* BAs (F4̄3m), four-layer hexagonal inclusion on (111), both interfaces combined, period 53 Å: TASK on r2SCAN geometries (remark: not checked against measurements) computed bandgap of the fault-free crystal 1.590 eV
* GaAs (gallium arsenide) (F4̄3m), isotropic in-plane tensile strain, (100) orientation, out-of-plane lattice spacing optimized: r2SCAN perpendicular strain ε⊥ at an in-plane biaxial strain of 12% -11.4 %, perpendicular strain ε⊥ at an in-plane biaxial strain of 14% -13.7 %, perpendicular strain ε⊥ at an in-plane biaxial strain of 16% -16.3 %, perpendicular strain ε⊥ at an in-plane biaxial strain of 18% -19.3 %, perpendicular strain ε⊥ at an in-plane biaxial strain of 20% -22.8 %, perpendicular strain ε⊥ at an in-plane biaxial strain of 21.1% -25.0 %
* one Ti adatom on the S-terminated face of free-standing Janus WSSe monolayer (2H phase): rev-vdW-DF2 (remark: not checked against measurements) ΔHf for q = 0 with hcp Ti as the reservoir 2.12 eV
* aqueous [Al(H2P2O7)(H2O)5]⁺, octahedral, singlet, ligand bound by 1 phosphoryl O, protonated at phosphoryl O ×2; ligand, in any protonation state: pyrophosphate: ωB97M-V/SMD//B3LYP-D4 with no outer waters ε_HOMO -10.797 eV, LUMO energy (may be a diffuse state) 0.374 eV, Gibbs energy of solvation in a continuum solvent -544.6 kJ/mol, dipole moment relative to the centre of mass 29.79 D